tetragonal SrCu2SiS4(100) [I-42m], 15.3 Å thick layer | DFT-LDA (remark: doubtful: it includes the strain energy of another functional's geometry) | γ_surf 0.68 J/m2